Calculated properties

Si dangling bond (backed by three O) with added H near the interface of SiO2 on Si(001) (model 4), 3.3 Å into the a-SiO2 from interface 1; r2SCAN meta-GGA (remark: one site in one model; its depth differs with its charge; a lower structure may be missing; the same calculation in HSE06 missed its lab check); binding energy (positive if bound) relative to interstitial H 4.5 Å into the amorphous SiO2 (Fermi level at the VBM of Si): 2.19 eV; binding energy (positive if bound) relative to interstitial H 4.5 Å into the amorphous SiO2 (Fermi level at mid-gap of Si): 2.95 eV